DFT results

PtSeTe(11-20) surface [P3m1, trigonal], 3.9 Å slab by PBEsol -> CBM depth below vacuum 4.07 eV
MgZnO2(100) surface [C2/m, monoclinic], 19.3 Å slab by AM05 -> CBM depth below vacuum 2.63 eV
HfSnO4(010) surface [Cmmm, orthorhombic], 13.7 Å slab by PBEsol -> CBM depth below vacuum 5.58 eV
Bi2SeTe2 [R3m, rhombohedral], 2D form, 1 monolayer by optB88-vdW (remark: doubtful) -> CBM depth below vacuum 4.98 eV
Ga2SeS [P3m1, trigonal], 2D form, 2-layer-thick film by PBE+D3(BJ) -> CBM depth below vacuum 3.82 eV
Ga5P2As3(11-20) surface [R3m, rhombohedral], 5.9 Å slab by r2SCAN -> CBM depth below vacuum 4.83 eV
wurtzite CdTe [P63mc], (11-20) surface, 7.0 Å film by PBE -> CBM depth below vacuum 3.73 eV [experiment: CdTe (F-43m): electron affinity 4.5 eV (300 K)]
cubic K2SiF6(110) surface [Fm-3m, cubic], 11.7 Å slab by HSE06@PBE -> CBM depth below vacuum 1.27 eV
HfPt2S6, 2D form by LDA -> CBM depth below vacuum 4.82 eV
In2MoO6(001) surface [P42/mnm, tetragonal], 4.8 Å slab by r2SCAN -> CBM depth below vacuum 3.82 eV
MgO(110) surface, 13.4 Å slab by LDA -> CBM depth below vacuum 2.39 eV [experiment: MgO (Fm-3m): electron affinity 0.85 eV]
PbHgTe2 [R3m, rhombohedral], 2D form, 2-layer-thick film by HSE06@PBE (remark: doubtful) -> CBM depth below vacuum 4.55 eV
zinc-blende SiC(110) surface, 7.7 Å thick hydrogen-passivated film by PBE -> CBM depth below vacuum 3.07 eV
Al3P2As(11-20) surface [P3m1, trigonal], 3.9 Å slab by LDA -> CBM depth below vacuum 4.02 eV
Tl4H3F, 2D form by HSE03 (remark: doubtful) -> CBM depth below vacuum 3.31 eV
Li2GaAlO4 [C2/m], (010) surface, 7.2 Å film by PBEsol+D3(BJ) -> CBM depth below vacuum 3.31 eV